DFT results

compound & theory & remark & out-of-plane static εr of the film \\
\hline
YOF (0001) deposited on Pd (100) & r²SCAN+rVV10 & this method missed its lab check & 11.3 \\